Computed values

1. monolayer SnS2 on a polar monolayer of α-In2Se3-type In2Te3, 2×2 on √3×√3 cells, rotated by 30°, the polar layer strained to fit, the polar layer's dipole away from SnS2, which lies on its sixfold side: optB86b-vdW (remark: not checked against measurements; rough, as the gap is nearly or fully closed) voltage of the top-side vacuum with respect to the bottom-side vacuum -0.975 V